Computed values

RPBE predicts that F at the Σ19 symmetric tilt grain boundary of bcc W with boundary plane (116) and tilt axis [1-10] (solute concentration at the boundary of 1 atom/0.62 nm²) (remark: only its sign in r2SCAN was checked against measurements) has a Rice-Wang change in cleavage work per impurity atom (negative when embrittling), impurity left in place on cleavage of -3.07 eV.
r2SCAN with HSE06 band edges + a polaron self-interaction correction predicts that strontium replacing boron in Al7BN8 [Cm] (atomically ordered alloy) (remark: such peaks were too low in GaN; this method missed its lab check on levels) has a luminescence peak if a centre of charge 0 captures an electron radiatively of 3.27 eV.
PBEsol at r2SCAN's lattice predicts that a vacancy of Si next to interstitial H in 3C-SiC [F-43m] (3C polytype, charge -1, C3v symmetry, local vibrational mode: the 2nd highest of 2, a bend or wag of H across its bond to C, 2-fold degenerate) has a ν_harm of 977 cm⁻¹.
HSE06 on r2SCAN geometries gives an O atom (bonded to 1 Ga and 3 Zn; 2.78 Å from the defect) at an O vacancy holding one H (charge -1; as H on metal; the missing O was bonded to 2 Ga and 2 Zn; nearest metals Zn at 1.3 Å, Ga at 1.9 Å, Ga at 2.4 Å, Zn at 2.5 Å and Zn at 2.9 Å) in amorphous indium gallium zinc oxide with an atomic ratio of In:Ga:Zn = 1:1:4 (remark: such values missed their lab check; a learned potential made the glass; metals trap two of the electrons, and in HSE06 such forms are almost never as stable as charge +1) a ¹⁷O quadrupolar coupling constant C_Q of 2.06 MHz.